{"formula": "Ir(111) surface under thermal ALD of Ir with Ir(CH₂CHCH₂)₃, O₂ and CH₃OH supplied in turn", "case": "doses: 10 Pa for 2 s then 100 Pa for 10 s then 100 Pa for 10 s, with 5 s purges", "xc": "a mean-field microkinetic model on rev-vdW-DF2 (worse than guessing on published processes)", "remark": "this model missed its lab check; the precursor already loosens a ligand as it lands; the model has no sink for the precursor's carbon, so any that stays limits growth; self-limited growth", "net Ir growth per cycle (200 °C) [atoms/nm²]": 1.2, "net Ir growth per cycle (300 °C) [atoms/nm²]": 0.85}